InGa₄AlSb₆ (No. 3), neutral vacant Ga site (Va_Ga) (site 1 of 2), 24-atom cell, from the pure elements by hybrid DFT (HSE06) (remark: doubtful: it includes the strain energy of another functional's geometry) => defect formation energy 2.99 eV
Ta₂BSe₂, Te substitutional on Se (Te_Se) in a sheet, 1 in 14 by rVV10 => average DOS within approximately ±0.4 eV of the Fermi level 0.353 states/eV per atom
Hf₄Zr₂TiN₇ (No. 160), O substitutional on N (O_N) (site 4 of 7), 14.3% O by vdW-DF3-opt1 => average DOS within approximately ±0.4 eV of the Fermi level 0.351 states/eV per atom
SiGe (No. 4) by DFT (r2SCAN) => calculated energy gap 0.76 eV [measured: Si0.5Ge0.5 (alloy, amorphous): optical gap = 1.45 eV (film, hydrogenated a-Si,Ge:H, about 50 at.% Ge, glow discharge, Tauc plot)]
Pd₂Au (No. 139), Zr substitutional on Au (Zr_Au), 1 in 9 by DFT (LDA) (remark: doubtful: it includes the strain energy of another functional's geometry) => ΔE_sub -3.80 eV
Rb₃LaCl₆ (No. 148), neutral vacant Rb site (Va_Rb) (site 2 of 2), 30-atom cell, from the pure elements by DFT-PBEsol => defect formation energy 5.33 eV
Ba₂Au₆ZnGa (101̄0) (No. 166), 7.9 Å film by hybrid DFT (HSE06) => average DOS within approximately ±0.2 eV of the Fermi level 0.321 states/eV per atom
Sr₃Ta₄O₁₂ (No. 204), neutral N interstitial (Nᵢ), 38-atom cell, from the pure elements by DFT-PBEsol (remark: doubtful) => defect formation energy 1.75 eV
Ge₄Sn₂STe₅ (No. 8) by DFT (LDA) (remark: doubtful: the cells may differ in a second way, such as a distortion that only some of them made, so their differences needn't come from the stated change) => reciprocal of the direction-averaged inverse hole effective mass 0.405 m_e
Zr₂Ir (1 0 1) (No. 140), 10.6 Å film by DFT-PBEsol => work function φ 3.82 eV
LaIr₄Ge₆, (001) surface slab, about 9 Å thick (on the ordered crystal's own axes), with Sn for the outermost Ge by rev-vdW-DF2 => average DOS within approximately ±0.2 eV of the Fermi level 0.551 states/eV per atom
InAlPAs (Cm), (010) surface, 8.2 Å film by DFT (r2SCAN) => ionization potential (IP) 5.59 eV